DFT results

[optB88-vdW] OsSe2 (osmium diselenide), (001) film, thickness t ≈ 9 Å: CBM depth below vacuum = 4.73 eV
[r2SCAN+D3(BJ)] tetragonal CdCl2 (cadmium dichloride) in P-4m2, #115, sheet, 5-layer: CBM depth below vacuum = 4.50 eV
[PBE] rhombohedral Zn5S2Se2Te in R3m, #160, (11-20) facet, 6.1 Å slab: CBM depth below vacuum = 3.65 eV
[PBE+D3] monoclinic BiSb3SeTe5 in Cm, #8, sheet, 2-layer: CBM depth below vacuum = 4.40 eV
[HSE06@PBE] tetragonal K2HgO2 (potassium mercury oxide) in I4/mmm, #139, (100) facet, 7.8 Å slab: CBM depth below vacuum = 1.35 eV
[r2SCAN+D3(BJ)] MgCd4Se5 in R3m, (11-20) surface, 6.5 Å film: CBM depth below vacuum = 3.95 eV
[PBEsol] rhombohedral Al2O3 (aluminum(III) oxide) in R-3, #148, (11-20) facet, 4.8 Å slab: CBM depth below vacuum = 3.52 eV; vs measured: Al2O3 (phase not stated): electron affinity = 1.92 eV
[optB88-vdW] rhombohedral SbGaSe2Te in R3m, #160, sheet, 1L nanosheet (remark: doubtful): CBM depth below vacuum = 4.56 eV
[revPBE] ordered InS0.5Se0.5, sheet (remark: doubtful): CBM depth below vacuum = 4.75 eV
[LDA] trigonal CdZn2Se3 (cadmium zinc selenide) in P3m1, #156, (11-20) facet, 8.1 Å slab: CBM depth below vacuum = 4.23 eV
[PBE+D3(BJ)] trigonal ordered GaTe0.5Se0.5 in P3m1, #156, sheet, 1L nanosheet (remark: doubtful): CBM depth below vacuum = 3.82 eV
[HSE06@PBE] monoclinic ordered Hf0.5Zr0.5S2 in C2/m, #12, sheet, 4-layer: CBM depth below vacuum = 4.95 eV
[PBE] tetragonal Ti3Pt3Ge2Si in I-4m2, #119, (100) facet, 8.4 Å slab: CBM depth below vacuum = 4.18 eV
[PBE+D3(BJ)] orthorhombic tridymite (silicon(IV) oxide) in C2221, #20, (110) facet, 13.2 Å slab: CBM depth below vacuum = 4.88 eV; vs measured: SiO2 (phase not stated): electron affinity = 0.9 eV
[RPBE+D3] R8 elemental tin, (11-20) facet, d_slab = 7.0 Å, hydrogen termination: CBM depth below vacuum = 3.70 eV
[HSE06@PBE] NaLaO2 (sodium lanthanum oxide), (110) film, thickness t ≈ 8 Å: CBM depth below vacuum = 1.44 eV
[rev-vdW-DF2] trigonal Si3GeSn2 in P3m1, #156, (11-20) facet, d_slab = 8.2 Å, hydrogen termination: CBM depth below vacuum = 3.67 eV
[PBE] orthorhombic Ta2O5 (ditantalum pentoxide) in Cmmm, #65, (010) facet, 19.7 Å slab: CBM depth below vacuum = 4.61 eV; vs measured: Ta2O5 (phase not stated): electron affinity = 3.3 eV
[PBE] GaAl2Sb3 in Imm2, (010) surface, 6.6 Å film: CBM depth below vacuum = 4.66 eV
[PBEsol] GeSe (germanium(II) selenide), neutral Se monovacancy in a sheet, 36-atom simulation cell: CBM depth below vacuum = 3.77 eV
[r2SCAN+rVV10] InGaPAs, (11-20) film, about 8 Å thick, orientation given in the ordered crystal's axes, with nitrogen in place of the outermost arsenic: CBM depth below vacuum = 4.09 eV
[rVV10] ordered InP0.5Sb0.5, (11-20) film, roughly 9 Å in thickness, a {110} face of the cubic parent, outermost antimony substituted with bismuth: CBM depth below vacuum = 3.92 eV
[HSE06] monoclinic AgBiO2 (silver bismuth oxide) in C2/m, #12, (010) facet, 8.8 Å slab: CBM depth below vacuum = 3.08 eV
[PBEsol] SrHfO3 in Pnma, (001) surface, 8.6 Å film: CBM depth below vacuum = 2.19 eV
[RPBE] Bi3SbSe3Te3, neutral Te monovacancy (next to 3 Bi) in a sheet, 20-atom simulation cell (remark: doubtful): CBM depth below vacuum = 4.50 eV
[PBE+D3] Hg2SeTe in R3m, (11-20) surface, 6.7 Å film: CBM depth below vacuum = 3.82 eV
[SCAN] orthorhombic In2GaAsSb2 in Imm2, #44, (010) facet, 20.2 Å slab (remark: doubtful: the k-points may have missed a band edge, or a crossing of bands): CBM depth below vacuum = 4.60 eV
[HSE06@PBE] monoclinic AlCl3 (aluminium trichloride) in C2/m, #12, sheet, 4-layer: CBM depth below vacuum = 2.02 eV
[PW91] γ-copper monobromide, (110) facet, 15.8 Å slab: CBM depth below vacuum = 4.20 eV
[PBEsol] beta-trisilicon tetranitride, (0001) facet, 7.3 Å slab: CBM depth below vacuum = 4.04 eV; vs measured: Si3N4 (amorphous): electron affinity = 2.1 eV
[r2SCAN+rVV10] antifluorite Mg2Sn in Fm-3m, (111) surface, 7.9 Å film: CBM depth below vacuum = 2.94 eV
[rev-vdW-DF2] rhombohedral SnBiSbTe4 in R3m, #160, sheet, 1L nanosheet: CBM depth below vacuum = 4.54 eV